Simulation summary

Formula; Space group; Functional; Result
YScCu10; Pmmm; r2SCAN meta-GGA; "mean Bader basin volume (Y) 15.1 Å³; mean Bader basin volume (Sc) 11.8 Å³; mean Bader basin volume (Cu) 14.2 Å³"
Y13Ag2; P-1; r2SCAN meta-GGA; "mean Bader basin volume (Y) 29.2 Å³; mean Bader basin volume (Ag) 39.8 Å³"
La11In9Al4; Cmmm, No. 65; r2SCAN meta-GGA; "mean Bader basin volume (La) 26.0 Å³; mean Bader basin volume (In) 34.7 Å³; mean Bader basin volume (Al) 25.0 Å³"
Ti2TaZn; P4/mmm, No. 123; r2SCAN meta-GGA; "mean Bader basin volume (Ti) 12.3 Å³; mean Bader basin volume (Ta) 23.1 Å³; mean Bader basin volume (Zn) 19.4 Å³"
Hf2WB6; P6/mmm; r2SCAN meta-GGA; "mean Bader basin volume (Hf) 11.1 Å³; mean Bader basin volume (W) 13.2 Å³; mean Bader basin volume (B) 8.3 Å³"
Zr3NiPtAuAl3; P-6, No. 174; r2SCAN meta-GGA; "mean Bader basin volume (Zr) 14.2 Å³; mean Bader basin volume (Ni) 25.3 Å³; mean Bader basin volume (Pt) 29.9 Å³; mean Bader basin volume (Au) 29.4 Å³; mean Bader basin volume (Al) 9.8 Å³"
RbLiY2O4; Cmcm, No. 63; r2SCAN meta-GGA; "mean Bader basin volume (Rb) 22.9 Å³; mean Bader basin volume (Li) 2.8 Å³; mean Bader basin volume (Y) 13.0 Å³; mean Bader basin volume (O) 16.2 Å³"
Ni3Cu; Cmmm, No. 65; r2SCAN meta-GGA; "mean Bader basin volume (Ni) 10.8 Å³; mean Bader basin volume (Cu) 10.8 Å³"
CdAl2Br8; C2/m; r2SCAN+rVV10; "mean Bader basin volume (Cd) 17.1 Å³; mean Bader basin volume (Al) 5.4 Å³; mean Bader basin volume (Br) 39.3 Å³"
CsHg3Br7; C2/m, No. 12; r2SCAN+rVV10; "mean Bader basin volume (Cs) 38.2 Å³; mean Bader basin volume (Hg) 24.0 Å³; mean Bader basin volume (Br) 35.2 Å³"
Ca2GaAl2; C2/m, No. 12; r2SCAN meta-GGA; "mean Bader basin volume (Ca) 15.6 Å³; mean Bader basin volume (Ga) 32.6 Å³; mean Bader basin volume (Al) 28.4 Å³"
Cr2TiSe6; C2/m, No. 12; r2SCAN+rVV10; "mean Bader basin volume (Cr) 10.1 Å³; mean Bader basin volume (Ti) 9.4 Å³; mean Bader basin volume (Se) 27.2 Å³"
Ni5AlAs2; Immm, No. 71; r2SCAN meta-GGA; "mean Bader basin volume (Ni) 12.3 Å³; mean Bader basin volume (Al) 7.1 Å³; mean Bader basin volume (As) 15.9 Å³"
Ca2CdTeO6; P21/c, No. 14; r2SCAN meta-GGA; "mean Bader basin volume (Ca) 11.8 Å³; mean Bader basin volume (Cd) 13.9 Å³; mean Bader basin volume (Te) 8.4 Å³; mean Bader basin volume (O) 13.7 Å³"
Pd6GeSi2; P-62m, No. 189; r2SCAN meta-GGA; "mean Bader basin volume (Pd) 15.9 Å³; mean Bader basin volume (Ge) 12.0 Å³; mean Bader basin volume (Si) 11.3 Å³"
C10H12O3; P-1, No. 2; r2SCAN+rVV10; "mean Bader basin volume (C) 9.3 Å³; mean Bader basin volume (H) 6.2 Å³; mean Bader basin volume (O) 15.6 Å³"
silver aluminium sulfide; P3m1, No. 156; r2SCAN meta-GGA; "mean Bader basin volume (Ag) 20.8 Å³; mean Bader basin volume (Al) 4.6 Å³; mean Bader basin volume (S) 24.0 Å³"
Rb3Mg2Br2Cl5; I4/mmm, No. 139; r2SCAN+rVV10; "mean Bader basin volume (Rb) 27.2 Å³; mean Bader basin volume (Mg) 5.5 Å³; mean Bader basin volume (Br) 43.8 Å³; mean Bader basin volume (Cl) 29.8 Å³"
Ge2VO6; C2/c, No. 15; r2SCAN+U; "mean Bader basin volume (Ge) 7.4 Å³; mean Bader basin volume (V) 7.2 Å³; mean Bader basin volume (O) 15.1 Å³"
Ba2InBi4; I4/mmm, No. 139; r2SCAN+rVV10; "mean Bader basin volume (Ba) 28.8 Å³; mean Bader basin volume (In) 29.3 Å³; mean Bader basin volume (Bi) 41.9 Å³"
SrPd4As2; Cmmm, No. 65; r2SCAN meta-GGA; "mean Bader basin volume (Sr) 18.1 Å³; mean Bader basin volume (Pd) 18.4 Å³; mean Bader basin volume (As) 19.4 Å³"
La5Cu2Au5; C2/m, No. 12; r2SCAN meta-GGA; "mean Bader basin volume (La) 23.0 Å³; mean Bader basin volume (Cu) 17.7 Å³; mean Bader basin volume (Au) 30.2 Å³"
FePd6Cu5; Cmmm, No. 65; r2SCAN meta-GGA; "mean Bader basin volume (Fe) 10.2 Å³; mean Bader basin volume (Pd) 15.8 Å³; mean Bader basin volume (Cu) 11.0 Å³"
CuPtSbS3; P212121, No. 19; r2SCAN meta-GGA; "mean Bader basin volume (Cu) 13.2 Å³; mean Bader basin volume (Pt) 19.9 Å³; mean Bader basin volume (Sb) 21.9 Å³; mean Bader basin volume (S) 21.2 Å³"
LiScS2; R-3m, No. 166; r2SCAN meta-GGA; "mean Bader basin volume (Li) 3.7 Å³; mean Bader basin volume (Sc) 9.9 Å³; mean Bader basin volume (S) 29.0 Å³"
BaHf(AsO4)2; P-3, No. 147; r2SCAN meta-GGA; "mean Bader basin volume (Ba) 25.2 Å³; mean Bader basin volume (Hf) 9.9 Å³; mean Bader basin volume (As) 7.8 Å³; mean Bader basin volume (O) 16.8 Å³"
Ba16Pt3Ag5; Cm; r2SCAN meta-GGA; "mean Bader basin volume (Ba) 48.6 Å³; mean Bader basin volume (Pt) 46.8 Å³; mean Bader basin volume (Ag) 54.1 Å³"
Ti4CoSb2; I4/mcm; r2SCAN meta-GGA; "mean Bader basin volume (Ti) 11.8 Å³; mean Bader basin volume (Co) 17.2 Å³; mean Bader basin volume (Sb) 32.3 Å³"
Hf6NiAs2; P-62m, No. 189; r2SCAN meta-GGA; "mean Bader basin volume (Hf) 16.9 Å³; mean Bader basin volume (Ni) 19.1 Å³; mean Bader basin volume (As) 23.9 Å³"
K3CoRh2Se6; C2/m, No. 12; r2SCAN meta-GGA; "mean Bader basin volume (K) 20.7 Å³; mean Bader basin volume (Co) 11.1 Å³; mean Bader basin volume (Rh) 16.4 Å³; mean Bader basin volume (Se) 27.0 Å³"
hexagonal diplatinum silicide; -; r2SCAN meta-GGA; "mean Bader basin volume (Pt) 17.7 Å³; mean Bader basin volume (Si) 8.4 Å³"
La2CuZn; P4/mmm, No. 123; r2SCAN meta-GGA; "mean Bader basin volume (La) 24.9 Å³; mean Bader basin volume (Cu) 24.9 Å³; mean Bader basin volume (Zn) 26.8 Å³"